Computed values

The (010) face of AlNiCa (Pbcm, #57) (15.0 Å thin film) was studied in GGA-PBEsol, where its work function φ equals 3.11 eV. The (110) surface of TiMn2Sb (Fm-3m) (6.4 Å film) was studied in PBEsol+DMFT, where its calculated band gap Eg equals 0.00 eV.